Simulation summary

Compound  Symmetry  System  Theory  Remark  Isotropic hyperfine parameter A_iso of ¹⁴N [MHz]  Dipolar hyperfine coupling T of ¹⁴N (A∥ = A_iso + 2T) [MHz]  ¹⁴N NQCC [MHz]  ηQ  Spin-up minus spin-down electron count in the atom's Voronoi cell [electrons]  Ns↑ − Ns↓ in the atom's PAW sphere [electrons]
β-Si3N4  P63/m  O on N's site next to P on Si's site, charge +1, spin 1/2, on the N site with 3 Si at a mean 1.73 Å, about Cs symmetry, nucleus: N with 1 P at 1.65 Å and 2 Si at 1.78 Å, 1.65 Å from the atom with the most spin  HSE06  this charge is never the stable one  7.55  7.78  -2.36  0.64  0.131  0.004